HfLi2O3 in C2/m, substitutional Nb impurity at the Hf site (Nb_Hf), 16.7% Nb | hybrid DFT (HSE06) (remark: doubtful) | net spin moment of the cell 1 μB | largest spin moment on one atom 0.792 μB